r2SCAN run on tetragonal NiCuTe (space group P4/nmm, tetragonal), (001) slab, 17.3 Å film finished: surface energy γ = 0.45 J/m2
rev-vdW-DF2 run on cubic La2IrPd (space group Fm-3m, cubic), (110) slab, 7.6 Å film (remark: doubtful: it includes the strain energy of another functional's geometry) finished: surface energy γ = 1.08 J/m2